## Ruddlesden-Popper phase Sr3Ti2O7, (001) film at -2% biaxial strain, space group Ccce
r²SCAN+rVV10 results
remark: not checked against measurements
average bond length d_av of Sr: 2.668 Å
minimum Sr bond distance d_min: 2.493 Å
effective coordination number of Sr: 9.7
maximum deviation of strontium from its ideal crystallographic position: 0.04 Å
average bond length d_av of Ti: 1.933 Å
minimum Ti bond distance d_min: 1.910 Å

## (110)-stacked superlattice of perovskite-structured SrTiO3 and BaZrO3, P2 phase, 2/2 stacking of cation planes, no applied stress
r²SCAN+rVV10 results
remark: not checked against measurements; its symmetry isn't settled
average bond length d_av of Sr: 2.790 Å
minimum Sr bond distance d_min: 2.583 Å
effective coordination number of Sr: 10.8
maximum deviation of strontium from its ideal crystallographic position: 0.21 Å
average bond length d_av of Ba: 2.893 Å
minimum Ba bond distance d_min: 2.759 Å